[HLE16] Au2C2N2SeS [#6]: electron band mass = 1.23 m0
[DFT-r2SCAN] Mg2PbSnS4 [#10] (remark: doubtful): electron band mass = 0.33 m0
[r²SCAN+D4] CsRb3P2F10 [#25] (remark: doubtful): electron band mass = 1.20 m0
[DFT-PBEsol] NaTaO3 (sodium metatantalate) [#63] (remark: doubtful): electron band mass = 0.45 m0
[DFT-PBEsol] Ga4AlAs3Sb2 [#44], at 1 gigapascals (remark: doubtful: the gap is so narrow that the bands may be inverted): electron band mass = 0.03 m0
[DFT-r2SCAN] RbKCu2C4 [#115], at 2 gigapascals: electron band mass = 0.36 m0
[rev-vdW-DF2] YSeCl [#59], lattice parameters set to YSCl values: electron band mass = 0.63 m0
[rVV10] C34H16 [P21/c], -0.75% biaxial strain in the (001) plane: electron band mass = 1.24 m0
[r²SCAN+D3(BJ)] C5H8F4N2O [#15], +1.5% biaxial strain parallel to (001) (remark: doubtful): electron band mass = 2.65 m0
[DFT-PBEsol] Ca6HfS8 [#225], uniaxial strain ε = +1.5% along [111]: electron band mass = 0.52 m0
[DFT-PBEsol] CdIn2SiO6 [#146], uniaxial strain ε = +4.5% along [0001]: electron band mass = 0.18 m0
[revTPSS] KTlCdSnTe4 [#23]: electron band mass = 0.27 m0